Calculations on Mn₂CoIn (No. 216) (biaxially strained by -1.5% in the (111) plane, cell otherwise fixed) with LDA (remark: not the ground state) yield a density of electronic states g(E) within roughly 0.2 eV on either side of the Fermi level of 1.008 states/eV per atom, a Fermi velocity averaged over the Fermi surface of 2.400 10⁵ m/s, a spin polarization ratio near the Fermi energy of -43.84 % and a largest local spin magnetic moment μ_spin of 3.192 Bohr magnetons.